Simulation summary

Au2Cu3Zn3 (Pmmm, No. 47), Cd dopant on a Cu site (Cd_Cu) (next to 4 Au, 4 Cu and 4 Zn), 1 in 12 by HSE06 (remark: doubtful) => density of states within about 0.4 eV of the Fermi energy 0.208 states/eV per atom
BaIr2In9 (P6/mmm, No. 191), Fe dopant on an Ir site (Fe_Ir), 1 in 4 by BLYP => density of states within about 0.4 eV of the Fermi energy 0.303 states/eV per atom
Hf3TaS7Se (P3m1), Br substituting for S (site 4 of 7), 1 in 28 by r2SCAN+D3(BJ) (remark: doubtful: the average over energy may be far from the value at the Fermi level itself, and can even change the other way) => density of states within about 0.4 eV of the Fermi energy 0.149 states/eV per atom
4Hb-tantalum disulfide, Sn dopant on a Ta site (Sn_Ta) (site 2 of 2), 1 in 12 by HSE06+D3(BJ) => density of states within about 0.4 eV of the Fermi energy 0.393 states/eV per atom
CaIrInGa2Al (Pmma), Na substituting for Ca, 1 in 4 by r2SCAN+rVV10 => density of states within about 0.4 eV of the Fermi energy 0.275 states/eV per atom
Sr3Ti2AlO9 (P-3m1, No. 164) by BEEF-vdW => density of states within about 0.4 eV of the Fermi energy 0.389 states/eV per atom
TiVSi (P4/nmm) by WC => density of states within about 0.4 eV of the Fermi energy 0.605 states/eV per atom
Ag4Zn3 (I4/mmm, No. 139), neutral Zn vacancy defect (Vac_Zn) (next to 8 Ag and 4 Zn), 35-atom cell by HSE06 => density of states within about 0.4 eV of the Fermi energy 0.236 states/eV per atom